Computed values

With DFT (PBEsol), we obtain for cubic Y3AlN (Pm-3m) a cell volume per atom of 21.1 Å³/atom.
Calculations on trigonal Ti3NbPb2C2 (P3m1) with r2SCAN meta-GGA yield a cell volume per atom of 15.8 Å³/atom.